Computed values

At the PBEsol level, ReLaNaH7 (P-421m) shows a formation energy from the elements of -0.4 eV per atom.